DFT results

DFT-PBEsol gives rhombohedral SiGe(0001) [R3̄m, No. 166] (6.4 Å layer with hydrogen surface passivation) a surface formation energy with respect to the bulk and H₂ molecules of 0.269 J m-2.